DFT results

HSE06 predicts that GaHg2CuTeS3 (Cm, no. 8) has a calculated electronic band gap of 0.8 eV. HSE06 gives Ba3NiRu2Ir3Sb4As2 (C2) a calculated electronic band gap of 0.0 eV. TPSSh gives ordered BaSrSi0.5Ge0.5 (P-4m2, no. 115) a calculated electronic band gap of 0.5 eV. PBEsol predicts that ordered ScPtGa1.5Al0.5 (Cm, no. 8) has a calculated electronic band gap of 0.0 eV.